First-principles data

When C₁₀H₆Tl₂F₄N₄ [C2/m] (4 GPa) is calculated with r2SCAN+D3(BJ), the average electron effective mass is 1.29 m0.

We ran MS-PBEl on hafnia [Pbcn] and found that its average electron effective mass is 0.99 m0.

When MnCr₄Al [F4̄3m] (with the lattice vectors of WCr₄Al) is calculated with DFT (LDA), the calculated band gap is 0.00 eV.

When CeV₂ [P6/mmm] (with the lattice vectors of LuV₂) is calculated with AM05, the net spin moment is 0.22 μ_B/atom.